Simulation summary

transition-state theory on HSE06-D3(BJ)//r2SCAN+rVV10 with a ωB97M-V cluster correction run on a-SiO2 with a free-OH surface coverage of 1.4 groups/nm², etch step (*O)3SiF + HF(g) → (*O)2SiF2 + *OH (HF breaking the Si-O back bond, with a neighbouring group of the surface as the proton's relay), cleavage of the 1.63 Å bond of the Si initially coordinated by F at 1.58 Å and O at 1.63, 1.63 and 1.65 Å, cell area 1.45 nm² (remark: r2SCAN+rVV10 missed its lab check on barriers; one patch of a glass that a learned potential made; one site of one small amorphous model; other bonds change too; the surface is metastable, as it has a lower form) finished: log base 10 of the per-second reaction rate constant of the adsorbed species at 25 °C = -15.9, log base 10 of the per-second reaction rate constant of the adsorbed species at 250 °C = -3.3, log base 10 of the per-second reaction rate constant of the adsorbed species at 600 °C = 3.3
transition-state theory on HSE06-D3(BJ)//r2SCAN+rVV10 with a ωB97M-V cluster correction run on Si0.5Ge0.5(100)-2×1 with one H saturating the dangling bond of each dimer atom, etch step (*Ge)(*Si)GeF2 + HF(g) + H2O(g) → (*Ge)GeF3 + *SiH + H2O(g) (HF breaking the Ge-Si back bond, with H2O as the proton's relay; once the site has reacted with 1 HF), at the Ge (initially F 1.75/1.77 Å, Si 2.39 Å, Ge 2.43 Å) where the 2.39 Å bond breaks, 1.22 nm² cell area (remark: r2SCAN+rVV10 missed its lab check on barriers; a lower path may exist; one random arrangement of the alloy) finished: log base 10 of the per-second reaction rate constant of the adsorbed species at 25 °C = -24.3, log base 10 of the per-second reaction rate constant of the adsorbed species at 250 °C = -9.1, log base 10 of the per-second reaction rate constant of the adsorbed species at 600 °C = -1.0
transition-state theory on RPBE//r2SCAN+rVV10 run on clean (111) surface of Cu, reaction Me* → CH2* + H* (ligand's decomposition on a metal; following CH4 → Me* + H), in-plane supercell area 0.88 nm² finished: log₁₀ of the first-order rate constant for barrier crossing at 100 °C, in s⁻¹ = -4.7, log₁₀ of the first-order rate constant for barrier crossing at 200 °C, in s⁻¹ = -0.9, log₁₀ of the first-order rate constant for barrier crossing at 300 °C, in s⁻¹ = 1.5, log₁₀ of the first-order rate constant for barrier crossing at 400 °C, in s⁻¹ = 3.2
transition-state theory on HSE06-D3(BJ)//r2SCAN+rVV10 run on beta-Si3N4 (0001) surface, 6.0 NH2/nm² + 6.0 NH/nm², reaction N-H* + VO(OiPr)3 → N-VO(OiPr)2* + iPrOH (first ligand exchange), in-plane supercell area 1.50 nm² (remark: r2SCAN+rVV10 missed its lab check on barriers) finished: log10[k(100 °C)/s⁻¹], starting from the adsorbed state = -1.6, log10[k(200 °C)/s⁻¹], starting from the adsorbed state = 1.4, log10[k(300 °C)/s⁻¹], starting from the adsorbed state = 3.3, log10[k(400 °C)/s⁻¹], starting from the adsorbed state = 4.7